r2SCAN meta-GGA predicts that cubic cobalt diselenide (+2% [111] uniaxial strain) has a mean density of states in a window of roughly ±0.4 eV centred on EF of 0.717 states/eV per atom. GGA-PBE predicts that Pb7S6Se [C2/m] (+2% [001] uniaxial strain) has a mh* (harmonic average over directions) of 0.150 mₑ, a strain energy of 1.761 meV/atom and a tension-positive uniaxial stress of 1.071 GPa.